Zn_3 cluster on the clean Ti-terminated TiN(111) surface, lowest-energy structure found, unreacted with the surface by r2SCAN+rVV10 (remark: this method missed its lab check; the program warned about an electronic state; the slab's magnetism may be an artefact) -> energy to detach one atom as an isolated adatom 0.22 eV